Calculated properties

Crystal & Symmetry & System & Method & Remark & Result \\
\hline
TiN: the TiN(001) surface with 1 O and 2 H added, and 1 Ti removed, structure 9f746d & - & - & our DFT code (PBEsol) & - & relative energy (starting structure = 0) 0.12 eV \\
B$_{2}$BeCr$_{2}$ & P4/mbm, #127 & - & PBE & - & ρ 5.38 g/cm^3; decomposition energy ΔE$_{d}$ (compound minus competing phases) 7 meV atom⁻¹; cohesive energy E$_{c}$ 5.32 eV atom⁻¹; total DOS at the Fermi energy 0.60 per eV per atom \\
Ge$_{3}$O$_{8}$Si & P3$_{2}$21, #154 & - & r²SCAN & - & net magnetic moment μ 0.00 μB per atom \\
Al$_{2}$CaGe$_{2}$ & P$\bar{3}$m1, #164 & (10$\bar{1}$1) slab & PBE & - & work function Φ 3.61 eV \\
C in AlN & - & - & VASP (PBE+U) & - & level position in the gap, E$_{t}$ − E$_{VBM}$ 1.645 eV; h⁺ capture barrier 0.631 eV; radiative electron capture coefficient 0.358 10⁻¹³ cm³/s \\
antifluorite Li2S & Fm-3m & - & HSE06 & - & theoretical electronic band gap 4.33 eV \\
3C polytype of SiC containing 10^19 Al dopant atoms/cm³ after 1800 °C growth in a 10^−1 bar hydrogen ambient with anion share 0.5 followed by annealing at 1200 °C & - & - & HSE06 defect energies in mass action & hydrogen from H2 or its compound with the anion, whichever gives it the lower chemical potential; in holes, at the solubility limit & base-10 logarithm of the doping limit per cm³ 19.73 \\
CoP$_{2}$ & Pnnm, #58 & - & r²SCAN & - & net magnetic moment μ 0.00 μB per atom \\
Ga PKA in GaP (ε = −1%) & - & - & PBEsol & - & Ω$_{rel}$ (pair) -3.64 Å3 \\
OsP$_{4}$Si$_{4}$ & P1, #1 & - & r2SCAN+rVV10 & - & ρ 4.69 g/cm^3; decomposition energy ΔE$_{d}$ (compound minus competing phases) -83 meV atom⁻¹; cohesive energy E$_{c}$ 5.05 eV atom⁻¹ \\
Al$_{4}$BaIr$_{2}$ & I4/mcm, #140 & (110) slab & r²SCAN & - & work function Φ 1.93 eV \\
BrHOSr & C2/m, #12 & - & r²SCAN & - & shallow-donor binding energy in the hydrogenic effective-mass approximation 178.42 meV; effective Bohr radius of a hydrogenic donor 6.8 angstrom; static relative permittivity ε$_{r}$ screening a point charge 6.5 \\